First-principles data

When an In atom (neighbours O at 2.12, 2.16, 2.16, 2.17, 2.24 and 2.29 Å; nearest metal Ga at 3.16 Å; 5.08 Å from the defect) at an O vacancy (charge +1; the missing O was bonded to 2 In and 2 Ga; nearest metals Ga at 1.7 Å, In at 2.0 Å, In at 2.4 Å, Ga at 2.5 Å and Ga at 3.4 Å) in amorphous InGaO_x (In/Ga = 1/2) is calculated with LAK on r2SCAN geometries (remark: a learned potential made the glass; this form is never the stable one in HSE06), the net s spin on the atom (in its PAW sphere) is 0.003 electrons, the net p spin on the atom (in its PAW sphere) is 0.002 electrons and the net d spin on the atom (in its PAW sphere) is 0.001 electrons.
When one impact of a neutral 25 eV Cl atom on pristine Mo(110) (normal impact, in-plane distance from the aim point 0.87 Å for outermost-layer Mo and 0.84 Å for Mo at depth 2.1 Å, sample at 0 K, depths referenced to the topmost host atom, negative outward) is calculated with r2SCAN molecular dynamics (remark: one trajectory, not a mean), the depth of the projectile (at 32.2 fs) is -0.86 Å, the depth of the projectile (at 42.2 fs) is -1.16 Å, the depth of the projectile (at 51 fs) is -1.72 Å, the depth of the projectile (at 59.6 fs) is -2.28 Å and the depth of the projectile (at 68.5 fs) is -2.82 Å.
We ran LAK with a full core hole on r2SCAN geometries on an O atom (neighbours Ga at 1.86 Å (which has 4 O), Zn at 1.99 Å (4 O), In at 2.17 Å (4 O), Zn at 2.21 Å (5 O); 3.74 Å from the defect) at an O vacancy (charge 0; the missing O was bonded to 2 In and 2 Zn; nearest metals Zn at 1.7 Å, In at 1.8 Å, In at 2.5 Å, Zn at 2.6 Å and Zn at 3.5 Å) in amorphous In-Ga-Zn oxide (In:Ga:Zn = 1:1:2) (1 eV broadening, energy scale calibrated to ZnO's measured peak) (remark: not checked against measurements; a learned potential made the glass) and found that its peak cross-section of the O K-edge absorption (the only peak) is 1.18 Mb.
We ran RPBE//rev-vdW-DF2 on cleavage of fluorine from surface-bound SiFN(CH3)2, with SiN(CH3)2 and F both staying adsorbed, on NiSi2(111) terminated by silicon and found that its activation barrier from the adsorbed reactant is 0.63 eV.
When a Pca2_1 ZrO2 (011) slab in vacuum (6 cation layers) (P ∥ c, OH⁻(ads) on the P+ face and H⁺(ads) on the P− face, 1 of each per 38 Å² cell) is calculated with HSE06 on r2SCAN+rVV10 geometries (remark: not checked against measurements; sensitive to the arrangement of H; the k-mesh can miss a band edge), the ionisation energy (polarization's positive face) is 7.67 eV, the ionisation energy (polarization's negative face) is 6.49 eV, the electron affinity (polarization's positive face) is 2.76 eV, the electron affinity (polarization's negative face) is 1.59 eV and the calculated band gap (counting any surface states) is 4.90 eV.
We ran r2SCAN-D4//ωB97X-D3(BJ) on the gas-phase dissociative electron attachment e⁻ + BMe2(CH2tBu) → BMe(CH2tBu)⁻ + CH3 (remark: not checked against measurements) and found that its thermochemical threshold energy at 0 K is 3.92 eV.
When a C atom (in C2H5; bonded to 2 H and C, and to Si of the surface) of reacted AlEt3 (split into C4H10Al (on Si) and C2H5 (on Si)) on Si(100)-p(2×2) (clean, buckled dimers) (adsorbed at an areal density of 0.85/nm²) is calculated with r2SCAN ΔSCF on r2SCAN+rVV10 geometries (remark: not checked against measurements; other products may be lower), the core-level C 1s binding-energy shift (relative to C bonded to 2 H, C and Al in gaseous AlEt3) is -0.39 eV, the initial-state part of the C 1s shift (relative to C bonded to 2 H, C and Al in gaseous AlEt3) is 1.45 eV and the final-state (screening) part of the C 1s shift (relative to C bonded to 2 H, C and Al in gaseous AlEt3) is -1.84 eV.
We ran optB88-vdW//rev-vdW-DF2 on the reaction CH3N* → CH3* + N* on Si-terminated ZrSi2(021) (axes c < a < b) (remark: not checked against measurements) and found that its reaction energy (each species adsorbed separately) is -0.60 eV.
We ran PBEsol on r2SCAN geometries on vacancy-assisted manganese migration in TaC (tantalum carbide) [Fm-3m] (replacing carbon, with a carbon-site vacancy as its partner) (remark: not checked against measurements) and found that its solute-vacancy binding energy (positive if they attract) is 0.06 eV.
When the reaction HCl(g) → HCl(surface, split or whole) on HCl-exposed hydroxylated wurtzite ZnO(0001) surface (initially 5.6 bridging OH per nm², 0.9 HCl per nm² adsorbed) (1.08 nm² slab cell) is calculated with r2SCAN+rVV10 (remark: not checked against measurements; a rebuilt layer, which a real surface needn't reach; the polar slab has an unscreened field), the mean reaction energy (from zero up to this coverage) is -2.42 eV.
When the gas-phase reaction PMe → P + Me is calculated with PBE0-D3(BJ), the P-C distance to the leaving ligand in the reactant is 1.833 Å, the total Wiberg-Mayer bond order to the leaving ligand is 1.06, the relaxed force constant of the bond that breaks is 285 N/m, the Bader charge on the leaving ligand in the reactant is -0.49 e and the electronic dissociation energy to unrelaxed fragments is 323 kJ/mol.
When CH3CH2CH3(ads) → CH3CH2CH2(ads) + H(ads) on IrAl(110) with mixed Al/Ir termination is calculated with r2SCAN+rVV10//rev-vdW-DF2 (remark: not checked against measurements), the reaction energy (each species adsorbed separately) is -0.14 eV.
We ran scalar-relativistic Hartree-Fock on an isolated neutral B–Ge atom pair (unrestricted formalism, lowest electronic state obtained) (remark: unlike r2SCAN's) and found that its net number of unpaired spins (1.4 Å apart) is 3 and its net number of unpaired spins (1.5 Å apart) is 3.
When a complex of a carbon atom occupying a silicon lattice site and a vacant silicon site in alpha-quartz silica [P3_221] (charge 0, atom: C with 4 O at 1.36 to 1.48 Å, part of the defect) is calculated with DFT (r2SCAN), the Bader charge of C (ground state) is 2.24 e.
When interstitial H in amorphous In-Zn-O with an In/Zn atomic ratio of 2/1 (charge state +1, OH group bound to Zn (1.96 Å) and In (2.07 Å) through O, H···O distance to the next O 1.58 Å) is calculated with DFT (r2SCAN) (remark: a learned potential made the glass; this method's wavenumbers just missed their lab check), the harmonic O-H stretch wavenumber is 2916 cm-1, the O-H bond length is 1.004 Å and the Bader charge of H is 0.61 e.
We ran r2SCAN+rVV10 with HSE06 band edges on Hf on Mo's site in 2H-MoTe2 [P63/mmc] (remark: such peaks were too low in GaN) and found that its emission peak if radiative (hole capture at charge -2) is 0.64 eV.
We ran scalar-relativistic r2SCAN on an isolated neutral Al–Y atom pair (most stable electronic state found, plus sign indicates excess positive charge on the Y side) and found that its dipole moment (1.8 Å apart) is 5.95 D, its dipole moment (2 Å apart) is 1.87 D, its dipole moment (2.2 Å apart) is 2.54 D and its dipole moment (2.4 Å apart) is 1.94 D.
When substitutional gold in W (tungsten) [Im-3m] is calculated with PBEsol + defect scattering theory, the residual resistivity in the dilute limit is 9.04 μΩ cm per at.%.
When a complex of the hydrogen interstitial and interstitial oxygen in bixbyite indium oxide [Ia-3] (charge 0, spin 1/2, about C1 symmetry, nucleus: In with 7 O at 2.16 to 2.39 Å and 1 H at 2.43 Å, 2.18 Å from the atom with the most spin) is calculated with hybrid DFT (HSE06) (remark: this charge is never the stable one; the isotropic part lacks core polarization), the isotropic ¹¹⁵In hyperfine coupling a is -137 MHz and the axial ¹¹⁵In hyperfine coupling b (A∥ = a + 2b) is 2.96 MHz.
We ran r2SCAN+rVV10 on a 4-atom Ru cluster on monolayer WS2 (lowest form found, unreacted with the surface) (remark: this method missed its lab check; rests on an intact structure that is metastable against reacting with the surface) and found that its energy to split into adsorbed clusters of 2 and 2 atoms is 3.28 eV.
When an O atom (bonded to 3 In and 1 Zn; 2.86 Å from the defect) at an O vacancy holding one H (charge +1; as H on metal; the missing O was bonded to 1 In, 1 Ga and 2 Zn; nearest metals Ga at 1.9 Å, In at 2.3 Å, Zn at 2.6 Å, Zn at 3.1 Å and In at 3.6 Å) in amorphous InGaZnO4 is calculated with LAK on r2SCAN geometries (remark: such values missed their lab check; a learned potential made the glass; includes a lasting rearrangement of the glass; the sign means little, as η is near 1), the quadrupole coupling C_Q of ¹⁷O is 1.49 MHz.
We ran CCSD(T)//ωB97X-D3(BJ) on the gas-phase ion-pair formation e⁻ + NHF2 → NF2⁺ + H⁻ + e⁻ (remark: not checked against measurements) and found that its thermochemical threshold energy at 0 K is 13.97 eV.
When interstitial H near the interface of SiO2 on Si(001) under 1.5% biaxial tension (8.2 Å into Si, measured from interface 1, 2 Si bonds (q = +1), 1 Si bonds (q = -1)) is calculated with DFT (r2SCAN) (remark: one site in one model; the same calculation in HSE06 missed its lab check), the transition level above valence band of Si (+1/-1) is 0.47 eV.
When a single Ir adatom on uncoated InP(110) is calculated with r2SCAN+rVV10 (remark: this method missed its lab check on metal adatoms; one such structure, met by chance), the adsorption energy from the free atom, once it has entered or rearranged the surface is -6.338 eV.
When a Zn atom (bonded to 5 O at 1.94 to 2.48 Å) in amorphous In-Zn oxide (In:Zn = 1:1) (defect-free, quenched sample 4) is calculated with HSE06 on r2SCAN geometries (remark: such values missed their lab check; a learned potential made the glass), the quadrupole coupling C_Q of ⁶⁷Zn is 15.8 MHz.
When a C atom (bonded to 3 H and N; one of 8 alike) of intact adsorbed Hf(NMe2)4 on bare C54-TiSi2(001) (coverage 0.64 per nm²) is calculated with RPBE ΔSCF on r2SCAN+rVV10 geometries (remark: its lab check passed, but had no case like this; the thin slab distorts; the surface is metastable, as it has a lower form), the core-level C 1s binding energy (from the Fermi level, calibrated to one measured line) is 285.52 eV.
When the reaction In* + 3 F* + 2 Hacac(g) → In vacancy + InF(acac)2(g) + 2 HF(g) at a top In atom (originally bonded to 6 F) on InF3(01-12) (1.17 nm² slab cell) is calculated with ωB97M-V//r2SCAN+rVV10 (remark: r2SCAN+rVV10 missed its lab check on which materials etch), the overall reaction energy per atom removed is 3.47 eV.
When GeCl4 on hydroxylated anatase TiO2(001) with 4.7 terminal OH per nm² (adsorbed without dissociation, 0.78/nm²) is calculated with r2SCAN+rVV10 (remark: the real surface's reconstruction is left out), the shortest hydrogen bond (O-H···Cl, from the surface's H to the acceptor) is 2.36 Å and the largest change in Ge-Cl bond length on adsorption is 0.017 Å.
When an In atom (with a share of the trapped electrons; neighbours O at 2.16, 2.18, 2.26, 2.33 and 2.62 Å; nearest metal In at 2.76 Å; 2.53 Å from the defect) at interstitial H (charge -1; as a hydroxyl; nearest metals In at 2.5 Å, In at 2.6 Å, In at 2.6 Å, In at 2.7 Å and In at 3.0 Å) in amorphous InZnO_x (In/Zn = 5/1) is calculated with HSE06 ΔSCF on r2SCAN geometries (remark: not checked against measurements; a learned potential made the glass; it may ionize in a larger cell; metals trap two of the electrons, and in HSE06 such forms are almost never as stable as charge +1; includes a lasting rearrangement of the glass; without the cell's charged background, about 0.2 eV higher per unit of positive charge), the core-level In 3d binding-energy shift (relative to its element's mean in the defect-free film) is -0.45 eV.
When one Kr atom in borophosphosilicate glass with three B and two P to 14 Si (modelled as Si28B6P4O75) (at one cell's bottleneck, in a ring of 5 Si, 2 P and 7 O atoms, centred 0.89 Å from the nearest atom of the undisturbed glass, closest contact Kr to O 2.79 Å) is calculated with r2SCAN+rVV10 (remark: the glass is a bond-switching model; bonds of the glass change; counted from a lower form of the glass), the length of the hop over the barrier is 6.3 Å, the largest net move of an atom of the glass in the hop over the barrier is 0.4 Å, the barrier of that single hop from its shallower side (at coarser settings) is 1.07 eV and the barrier of that single hop from its deeper side (at coarser settings) is 1.30 eV.
We ran PBEsol ΔSCF on r2SCAN geometries on a complex of substitutional phosphorus and the hydrogen interstitial in diamond-cubic germanium [Fd-3m] (at the measured lattice, charge 0, atom: P with 3 Ge at 2.38 Å, part of the defect) (remark: such values missed their lab check, which had only other elements; one k-point can split like atoms by about 0.3 eV; less sure, as charge may have moved towards the hole) and found that its core-level P 2p binding-energy shift (relative to P on Ge's site at charge +1) is -0.93 eV.
When a nickel atom occupying a hafnium lattice site in m-hafnium oxide (charge 0, spin 1, about C1 symmetry, nucleus: O with 3 Hf at 2.04 to 2.18 Å, 4.02 Å from the atom with the most spin) is calculated with hybrid DFT (HSE06) (remark: the ground state is unsure), the isotropic ¹⁷O hyperfine coupling a is -5.03 MHz, the axial ¹⁷O hyperfine coupling b (A∥ = a + 2b) is -3.93 MHz, the quadrupole coupling eQVzz/h of ¹⁷O is 1.29 MHz, the field-gradient asymmetry η is 0.81, the net spin on the atom (in its Voronoi cell) is 0.042 electrons and the net s spin on the atom (in its PAW sphere) is 0.002 electrons.